First-principles data

- Al2NP (P3m1), biaxial ε∥ = -2.4%, (0001) plane: RPBE elastic strain energy 13.03 meV/atom, average in-plane normal stress (+ tensile, − compressive) -5.353 GPa
- 10H-zinc(II) sulfide (P63mc), +3% uniaxial strain parallel to [0001]: GGA-PBE elastic strain energy 6.335 meV/atom, uniaxial stress (tension positive) 3.366 GPa
- CsCl (cesium chloride) (Pm-3m), (110) biaxial strain, ε∥ = -4.5%, ε⊥ = 0: MS2 elastic strain energy 25.40 meV/atom, average in-plane normal stress (+ tensile, − compressive) -2.661 GPa
- BaCaTiO4 (I4mm), biaxial ε∥ = -0.8%, (100) plane: MACE-MPA-0 (machine-learned potential) elastic strain energy 1.159 meV/atom, average in-plane normal stress (+ tensile, − compressive) -1.656 GPa
- cubic potassium tantalum oxide, -3% uniaxial strain parallel to [111]: GGA-PBE elastic strain energy 9.691 meV/atom, uniaxial stress (tension positive) -7.745 GPa
- rutile TiO2 (P42/mnm), +2.25% biaxial strain in the (001) plane, other dimensions held: GFN1-xTB (tight binding) elastic strain energy 7.962 meV/atom, average in-plane normal stress (+ tensile, − compressive) 5.710 GPa
- ordered Si0.5Ge0.5 (P-6m2), +1.6% uniaxial strain parallel to [11-20]: GFN1-xTB (tight binding) elastic strain energy 1.944 meV/atom, uniaxial stress (tension positive) 1.546 GPa
- MnCoNi2 (Pmmm), (010) biaxial strain, ε∥ = +1.5%, ε⊥ = 0: GGA-PBEsol (remark: doubtful) elastic strain energy 5.901 meV/atom
- CsP4F13 (I-4), -2.25% uniaxial strain along [001], other dimensions held: SevenNet-l3i5 (machine-learned potential) elastic strain energy 0.542 meV/atom, uniaxial stress (tension positive) -0.446 GPa
- ordered W0.6Mo0.4C (Cm), biaxial ε∥ = +1.5%, (100) plane: SevenNet-0 (machine-learned potential) elastic strain energy 7.726 meV/atom, average in-plane normal stress (+ tensile, − compressive) 7.676 GPa
- ordered Ba0.75Sr0.25O (Pm-3m), +3% uniaxial strain parallel to [001]: rigid-ion Morse (force field) elastic strain energy 6.773 meV/atom, uniaxial stress (tension positive) 3.423 GPa
- Al13Os4 (C2/m), shear strain of +3.6% between the [001] and [010] directions: PET-OMAD-S (machine-learned potential) elastic strain energy 4.974 meV/atom, shear component of the stress tensor 2.924 GPa
- cubic potassium silicofluoride, biaxial ε∥ = +3%, (001) plane: GGA-PBE elastic strain energy 2.777 meV/atom, average in-plane normal stress (+ tensile, − compressive) 0.895 GPa
- Ba3SrTa2O9 (P-3m1), biaxial ε∥ = +2%, (11-20) plane: SevenNet-l3i5 (machine-learned potential) elastic strain energy 6.171 meV/atom, average in-plane normal stress (+ tensile, − compressive) 3.019 GPa
- Cu5NiSn2 (Pmm2), +0.8% uniaxial strain parallel to [010]: SevenNet-0 (machine-learned potential) elastic strain energy 0.213 meV/atom, uniaxial stress (tension positive) 0.595 GPa
- Cr2TeO6 (P42/mnm), -0.75% biaxial strain in the (001) plane: MACE-MPA-0 (machine-learned potential) (remark: not the ground state) elastic strain energy 1.212 meV/atom, average in-plane normal stress (+ tensile, − compressive) -2.419 GPa